Within r2SCAN+rVV10, the reaction [C2H3O2]* + AlMe2(OiPr) → Me* + [C2H3O2]AlMe(OiPr)* (AlMe2(OiPr) = isopropoxodimethylaluminium) at a full inhibitor layer of acetic acid (bound by AcOH → C2H3O2* + ½ H2; 7.4 per nm²) on clean W(110) (1.48 nm² cell) (remark: not checked against measurements; a higher saddle may lie on the way; from a constrained structure, not a true saddle) is found to have a transition-state energy relative to the separated reactants of 0.39 eV and an activation barrier from the adsorbed state of 1.90 eV.
The reaction [C2H3O2]* + Ru(C6H6)(chd) → [C2H3O2]Ru(C6H6)* + chd (Ru(C6H6)(chd) = (benzene)(1,3-cyclohexadiene)ruthenium) at a full inhibitor layer of acetic acid (bound by AcOH + OH* → C2H3O2* + H2O; 3.4 per nm²), less one molecule per cell, on amorphous SiO$_{2}$ with 4.1 OH/nm² (1.45 nm² cell) was studied in optB88-vdW//r2SCAN+rVV10 (remark: not checked against measurements; from a constrained structure, not a true saddle; one patch of a glass that a learned potential made; the constraint may raise the top; the slab has a lower form; the true top may be higher), where its transition-state energy relative to the separated reactants equals 2.00 eV and its activation barrier from the adsorbed state equals 2.93 eV.
Within r2SCAN+rVV10, the reaction N-H* + Hf(OtBu)4 → N-Hf(OtBu)3* + tBuOH (Hf(OtBu)4 = tetrakis(tert-butoxo)hafnium) at a full inhibitor layer of acetylacetone (enol) (bound by Hacac + NH2* → C5H7O2* + NH3; 3.4 per nm²) on amorphous Si3N4 with 4.3 NH2 and 4.3 NH per nm² (1.16 nm² cell) (remark: not checked against measurements; from a constrained structure, not a true saddle; its edge-sharing tetrahedra may be unusually reactive; one patch of a glass that a learned potential made; other bonds change too; the slab has a lower form) is found to have a transition-state energy relative to the separated reactants of 6.95 eV and a transition-state destabilization by the inhibitor (positive if raised), inhibited minus uninhibited surface at their respective best sites of 7.93 eV.